Simulation summary

| Crystal | Space group | System | Theory | Remark | Solution energy of Sn under Zr-rich conditions, relative to bulk Sn [eV] | Solution energy of Sn under C-rich conditions, relative to bulk Sn [eV] |
|---|---|---|---|---|---|---|
| ZrC | No. 225 | Sn dopant on a C site, rich limits set by the pure elements or spontaneous vacancies, ignoring other compounds | optB86b-vdW on r²SCAN geometries | not checked against measurements | 4.45 | 5.64 |